TaW intermetallic [Cmmm], (010) slab by r2SCAN meta-GGA => surface energy γ 2.95 J/m^2